When TaNb6WC4 (P3m1) is calculated with r2SCAN, the cell parameter a is 3.121 Å, the c lattice constant is 19.70 Å, the density is 9.691 g/cm³, the mean nearest-neighbour (NN) spacing is 2.182 Å, the distance from tantalum to the closest atom in its first coordination shell is 2.183 Å and the d_max from Ta to its first coordination shell is 2.183 Å.

We ran rev-vdW-DF2 on MnS2 (P-3m1) (+2.4% biaxial strain in the (0001) plane) and found that its cell parameter a is 3.398 Å, its c lattice constant is 5.229 Å, its density is 3.782 g/cm³, its mean nearest-neighbour (NN) spacing is 2.341 Å, its distance from sulfur to the closest atom in its first coordination shell is 2.341 Å and its d_max from S to its first coordination shell is 2.341 Å. Experimentally, unstrained MnS2 (hauerite, Pa-3) has a density of 3.48 g/cm³ (from X-ray cell).